Computed values

GeSi4 (R3m)
functional: DFT-PBEsol
effective mass of electrons: 0.26 mₑ

Ni3CoGe2Si2 (#99), uniaxially strained by +1.6% along [001], zero transverse strain
functional: PBE+rVV10L
D(E) averaged from about 0.2 eV below to about 0.2 eV above EF: 0.225 states/eV per atom

CdTl (#123)
functional: DFT-PBEsol
mass density: 10.45 g/cc
average nearest-neighbor distance: 3.270 Å
unit cell dimension a: 3.331 Å
c-axis lattice parameter: 4.535 Å
average Tl-site bond length (12 nearest neighbors): 3.290 Å

VTaN2 (#187)
functional: PET-OMAD-S (machine-learned potential)
Hill shear modulus: 216.9 GPa
isotropic Young's modulus in the Voigt–Reuss–Hill (VRH) scheme: 527.8 GPa
elastic modulus C11: 577.1 GPa
elastic modulus C12: 156.6 GPa
elastic modulus C13: 147.9 GPa
elastic modulus C33: 752.8 GPa

SiC (#156)
functional: HSE06@PBE
computed Eg: 2.69 eV
measured: SiC (6H, P63mc): band gap = 3.03 eV (300 K)

ScGaBN3 (#156)
functional: PBE0
computed Eg (direct): 4.207 eV

Si3Ge5 (#6), +1% biaxial strain parallel to (010)
functional: GFN1-xTB (tight binding)
volume per atom: 23.7 Å3/atom

w-BN (#186), ε_[0001] = +3%, uniaxial
functional: PBE+D3(BJ)
total (electronic + ionic) dielectric constant: 7.0
measured: unstrained BN (phase not stated): static permittivity = 7.1 (298 K, from infrared measurement)